- Mo(SO4)2 [P-1]: r²SCAN+U+rVV10 B/G 1.60, longitudinal sound velocity 3.69 km s⁻¹, shear wave velocity 2.16 km s⁻¹, mean sound velocity v_m 2.39 km s⁻¹, T_D 303 K, minimum phonon thermal conductivity 0.81 W/(m K)
- LaNb2Ga2 [I4/mmm]: r²SCAN (remark: metallic, and in good metals electrons carry most of the heat) B/G 2.90, longitudinal sound velocity 4.55 km s⁻¹, shear wave velocity 2.21 km s⁻¹, mean sound velocity v_m 2.48 km s⁻¹, T_D 268 K, minimum phonon thermal conductivity 0.65 W/(m K)